Compound & System & Method & Remark & Thermodynamically stable charge state at EF = E_VBM of orthorhombic Hf0.5Zr0.5O2 [e] & Stable charge state with the Fermi level at the CBM of orthorhombic Hf0.5Zr0.5O2 [e] \\
\hline
oxygen vacancy with an added fluorine atom near the interface of orthorhombic Hf0.5Zr0.5O2(100) deposited on amorphous Al2O3 & 0.0 Å into the amorphous Al2O3 from interface 1 & HISS & one site in one model; shallow levels aren't counted & 1 & -1 \\